Simulation summary

Compound; Symmetry; Case; Theory; Remark; Result
monoclinic Sr5CaO6; C2/m; P substitutional on O (PO) (site 2 of 2), 1/24 substitution; MACE-MPA-0 (machine-learned potential); -; energy of substitution 6.26 eV
orthorhombic NaBaNb2O6; Cmmm; -; DFT-LDA; -; electronic density of states near the Fermi level (within about 0.4 eV) 0.177 states/eV per atom
tetragonal MoFe2Pt3; P4/mmm; -; DFT (PBEsol); -; "C13 180.0 GPa; C33 375.9 GPa; C44 145.6 GPa; largest single-site spin moment (m_max) 2.931 Bohr magnetons; VRH Poisson's ratio 0.279; aggregate compressional wave velocity V_P 5.163 km/s"
2H-InAs; -; Cr substitutional on In (CrIn), 1/18 substitution; DFT (PBEsol); -; energy of substitution 1.58 eV
NbCu2; P63/mmc; (10-10) surface, 12.5 Å film; r²SCAN+SOC; -; electronic density of states near the Fermi level (within about 0.2 eV) 1.034 states/eV per atom
rhombohedral Sc3In3AlN7; R3m; neutral antisite Sc on the In sublattice (ScIn) (site 2 of 3), supercell size: 42 atoms; DFT-LDA; -; "computed widest gap in the density of states around E_F 0.992 eV; computed HOMO-LUMO energy gap ΔE_HL 0.992 eV"
hexagonal Hf3Rh2NiGa3; P-62m; (10-10) slab, 6.1 Å thin film; HSE06 hybrid DFT; -; work function φ 3.97 eV
monoclinic InHBr; C2/m; (110) slab, 12.7 Å thin film; HSE06 hybrid DFT; doubtful: the cells may differ in a second way, such as a distortion that only some of them made, so their differences needn't come from the stated change; ionization potential (IP) 5.87 eV
tetragonal ScPd5Zn4; P4/mmm; (101) slab, 9.3 Å thin film; r2SCAN meta-GGA; doubtful; electronic density of states near the Fermi level (within about 0.2 eV) 0.346 states/eV per atom
monoclinic In2Ga2BAs5; Cm; neutral native In interstitial (In_i), supercell size: 50 atoms; r2SCAN meta-GGA; doubtful: the moment doesn't fit the electron count, so bands are partly filled on this k-mesh; "total magnetic moment per cell 0.834 Bohr magnetons; largest single-site spin moment (m_max) 0.054 Bohr magnetons"
rhombohedral Sc8C3O; R-3m; Ta substitutional on Sc (TaSc) (next to 3 C), 1/16 substitution; TM; doubtful: it includes the strain energy of another functional's geometry; energy of substitution -0.03 eV
hexagonal Mn2IrN; P-6m2; Fe substitutional on Mn (FeMn), 1/18 substitution; r2SCAN meta-GGA; -; electronic density of states near the Fermi level (within about 0.4 eV) 1.001 states/eV per atom
tetragonal Pd14ZnAl; P4/mmm; -; r2SCAN meta-GGA; -; electronic density of states near the Fermi level (within about 0.4 eV) 1.047 states/eV per atom
tetragonal HfRhNiZn; I-4m2; -; DFT (PBEsol); -; lowest optical phonon frequency at Γ (imaginary shown as negative) 135.3 cm^-1
SrTiN2; -; (100) film, about 10 Å thick, with Hf for the outermost Ti; r2SCAN meta-GGA; -; computed VBM–CBM gap 1.33 eV
tetragonal Ti2Ag3AuGa2; P4mm; -; r2SCAN meta-GGA; -; cell volume per atom 16.9 Å³ per atom
orthorhombic BaCu2Ga5; Immm; (010) slab, 7.1 Å thin film; HSE12s; -; electronic density of states near the Fermi level (within about 0.2 eV) 0.301 states/eV per atom
La2AsSe; P4/mmm; -; DFT (PBEsol); -; ΔE_f -1.83 eV/atom
tetragonal Nb5Ru; P4/mmm; neutral missing Nb atom (VNb) (site 1 of 3), supercell of 24 atoms, under niobium-rich conditions; r2SCAN meta-GGA; -; formation enthalpy 3.27 eV
monoclinic LiBa2ReN4; P21/m; W substitutional on Re (WRe), W doping level: 25%; HISS; -; "computed HOMO-LUMO energy gap ΔE_HL 1.869 eV; total magnetic moment per cell 1 Bohr magnetons; largest single-site spin moment (m_max) 0.602 Bohr magnetons"
trigonal In2Ga2S3Te; P3m1; Br substitutional on S (BrS) (site 1 of 3), 1/12 substitution; HSE06+D3(BJ); doubtful; computed widest gap in the density of states around E_F 0.809 eV
cubic HfZrAl4; F-43m; neutral missing Hf atom (VHf), 24-atom supercell, elemental reference states; HSE06 hybrid DFT; doubtful: it includes the strain energy of another functional's geometry; formation enthalpy 2.85 eV
orthorhombic Co2NiAgAl4; Cmmm; -; DFT-LDA; -; electronic density of states near the Fermi level (within about 0.2 eV) 0.497 states/eV per atom
rhombohedral HgAlBSnO6; R3; -; HSE06 hybrid DFT; doubtful: the cell and its end members may not have kept one structure; enthalpy of mixing ΔH_mix from the R-3 end members HgB2SnO6 and HgAl2SnO6 154.2 meV per atom